Compound	Symmetry	Case	Theory	Result
Hg1 S1 Sb1 Se2	-	2D sheet	GLLB-SC	electron effective mass m* 0.27 m_e
Mg3 P2	P3̄m1	(112̄0) surface, 12.4 Å thick	HSE06@PBE	valence band maximum below the vacuum level 4.69 eV
WMo2C3	P-6m2	(11-20) surface, 4.3 Å film	MACE-MPA-0 (machine-learned potential)	E_surf 3.37 J m⁻²
In1 N3 Sc2	I4/mmm	(1 1 0) surface, 6.7 Å thick	GGA-PBE	valence band maximum below the vacuum level 3.88 eV
Bi2 Ge1 Te4	R3̄m	2D sheet, N = 2 layers	LDA	valence band maximum below the vacuum level 5.18 eV
sinoite (Si₂N₂O)	-	carbon on the nitrogen site, 1/12 substitution	GGA-PBEsol	net spin magnetic moment per cell 1 Bohr magnetons; max. atomic spin moment m_s 0.387 Bohr magnetons
Ge6 Si1 Sn5	P31m	-	GGA-PBE	calculated energy separation between the highest filled and lowest empty states 0.000 eV
Ge2 Ir1 Ni1	P2₁/m	(0 1 0) surface, 3.6 Å thick	GGA-PBEsol	density of states within about 0.2 eV of the Fermi energy 0.662 states/eV per atom
Ti3Al	P63/mmc	Ge substituting for Al, 1 in 6	r²SCAN	ΔE_sub -0.58 eV
Hf1 O4 Ti1	P4̄2₁m	(0 0 1) surface, 18.5 Å thick	SevenNet-l3i5 (machine-learned potential)	E_surf 1.77 J m⁻²
Al1 B1 N1 P1	P3m1	at a (0001) biaxial strain of -1%, indices referred to the ordered structure's axes	GGA-PBE	length of lattice vector a 3.141 Å; cell length c 5.347 Å
Cd1 Hg3 Mg2 Te6	C2	-	r²SCAN	average distance between Hg and its 4 nearest neighbours 2.848 Å; average distance between Cd and its 4 nearest neighbours 2.840 Å